DFT results

CH3F adsorbed on the Si-terminated (112) surface of tetragonal WSi2
functional: r²SCAN+rVV10//rev-vdW-DF2
remark: the same calculation in rev-vdW-DF2 missed its lab check
adsorption energy (negative values indicate binding): -0.23 eV
formation energy (gas-phase references: CH4, HF, H2): 0.97 eV